DFT-r2SCAN run on TiWPt2Si4 in P4/mmm, #123, neutral Ti-on-Pt antisite (next to 2 Pt, 8 Si and 4 W), 32-atom cell, μi = μi(pure element) finished: formation energy = 0.9 eV
DFT-HSE06 run on CdS in R3m, #160, neutral S vacancy (site 3 of 3), S-rich limit, 24-atom supercell (remark: doubtful: it includes the strain energy of another functional's geometry) finished: formation energy = 3.1 eV
rev-vdW-DF2 run on HfZrO2Se2 in Pmm2, #25, neutral Zr-on-Hf antisite, 24-atom cell, μi = μi(pure element) (remark: doubtful: it includes the strain energy of another functional's geometry) finished: formation energy = 0.4 eV
DFT-HSE06 run on Y8Ge5S in I-4, #82, neutral Ge vacancy (site 1 of 2), 28-atom cell, μi = μi(pure element) (remark: doubtful: it includes the strain energy of another functional's geometry) finished: formation energy = 3.1 eV
DFT-HSE06 run on Ti8PdSi2Sb4 in C2, #5, neutral Pd-on-Si antisite, 30-atom cell, μi = μi(pure element) (remark: doubtful: it includes the strain energy of another functional's geometry) finished: formation energy = 1.3 eV
optB88-vdW run on ordered CdS0.875Se0.125 in Pmm2, #25, neutral S vacancy (site 2 of 5), 32-atom cell, μi = μi(pure element) (remark: doubtful: it includes the strain energy of another functional's geometry) finished: formation energy = 2.6 eV
DFT-r2SCAN run on CaYPt4In2 in P-6m2, neutral In-on-Y antisite, 32-atom cell, from the pure elements finished: formation energy = 2.4 eV
DFT-PBEsol run on K2PtCl6-type Rb2ZrCl6, neutral Zr vacancy, 36-atom cell, μi = μi(pure element) (remark: doubtful: the cell isn't fully relaxed) finished: formation energy = 13.9 eV
DFT-PBEsol run on WRh3 in C2/m, #12, neutral Rh vacancy (site 2 of 3), Rh-rich limit, 32-atom supercell finished: formation energy = 3.0 eV
DFT-r2SCAN run on HfSn3S7Se in R3m, #160, neutral S vacancy (site 1 of 3), 24-atom cell, μi = μi(pure element) finished: formation energy = 1.7 eV
DFT-r2SCAN run on Ga3P2As in Cc, #9, neutral Cu interstitial defect, 36-atom cell, μi = μi(pure element) finished: formation energy = 2.4 eV
DFT-r2SCAN run on ordered Mg0.125Cd0.875Te in Fmm2, #42, neutral Te vacancy (site 4 of 4), 32-atom cell, μi = μi(pure element) finished: formation energy = 3.1 eV
N12 run on Zn3Sn2O7 in Cmc21, neutral Sn vacancy, 48-atom cell, from the pure elements (remark: doubtful: it includes the strain energy of another functional's geometry) finished: formation energy = 10.5 eV
DFT-r2SCAN run on LaIr3Zn2 in P6/mmm, #191, neutral B interstitial defect, 36-atom cell, μi = μi(pure element) finished: formation energy = 0.1 eV
OFR2 run on Zn7S6Se in R3m, #160, neutral Zn vacancy (site 2 of 7), 42-atom cell, μi = μi(pure element) (remark: doubtful: it includes the strain energy of another functional's geometry) finished: formation energy = 4.1 eV
DFT-PBEsol run on SrRhGa6 in P4/mmm, neutral Ga vacancy (9-fold site), 32-atom cell, from the pure elements finished: formation energy = 1.7 eV